{"compound": "W2MoSi6 (tungsten molybdenum silicide)", "space_group": "#21", "system": "+1% biaxial strain in the (001) plane", "method": "PET-OMat-S (machine-learned potential)", "strain energy [meV atom⁻¹]": 2.753, "mean in-plane stress (negative in compression) [GPa]": 3.173}
{"compound": "Pb5S4Se", "space_group": "#12", "system": "+1.5% biaxial strain in the (001) plane", "method": "LDA", "strain energy [meV atom⁻¹]": 3.991, "mean in-plane stress (negative in compression) [GPa]": 1.678}
{"compound": "As4Ga5P", "space_group": "#160", "system": "+1% biaxial strain in the (0001) plane, other dimensions held", "method": "PBE", "strain energy [meV atom⁻¹]": 2.027, "mean in-plane stress (negative in compression) [GPa]": 1.542}
{"compound": "NaY2CuS4 (sodium yttrium copper sulfide)", "space_group": "#63", "system": "+1.5% uniaxial strain along [001]", "method": "PBEsol", "strain energy [meV atom⁻¹]": 1.231, "tension-positive uniaxial stress [GPa]": 1.262}
{"compound": "Nb-Mn-Co-Al compound NbMnCoAl", "space_group": "#216", "system": "-0.5% biaxial strain in the (001) plane", "method": "r²SCAN", "strain energy [meV atom⁻¹]": 0.885, "mean in-plane stress (negative in compression) [GPa]": -2.209}
{"compound": "Y2TaNbO8 (yttrium tantalum niobium oxide)", "space_group": "#5", "system": "+1.5% uniaxial strain along [010]", "method": "r²SCAN", "strain energy [meV atom⁻¹]": 1.711, "tension-positive uniaxial stress [GPa]": 3.021}
{"compound": "Zn2SnSiO6", "space_group": "R3", "system": "+3% biaxial strain in the (11-20) plane", "method": "PET-MAD-S 1.6 (machine-learned potential)", "strain energy [meV atom⁻¹]": 20.00, "mean in-plane stress (negative in compression) [GPa]": 10.38}
{"compound": "CuAlC2O6", "space_group": "R-3", "system": "-0.75% biaxial strain in the (0001) plane", "method": "r²SCAN", "strain energy [meV atom⁻¹]": 0.962, "mean in-plane stress (negative in compression) [GPa]": -2.282}